First-principles data

Within DFT-PBEsol, CsCNS (space group Pnma, orthorhombic) is found to have a conduction-band effective mass of 0.88 m_0. SeCl4 (space group P212121) was studied in PBE+D3(BJ) (remark: doubtful), where its conduction-band effective mass equals 1.90 m_0.